Computed values

Task: estimate the ωB97M-V/SMD//B3LYP-D4 result for transition state 3 in the aqueous-phase Al–As scission of the AlAs model cluster AlCl₂(H₂O)-AsH₂ by HCl (3 further explicit waters, etchant at 1 mol/L, its parts already together, a path on which the metal first binds the new group; at this point: Al-As breaks) (remark: the vibrations don't confirm a saddle).
Answer: WBI(Al–As_leaving) 0.11, q_IAO(central Al) 1.07 e and IAO atomic charge on the departing As atom 0.14 e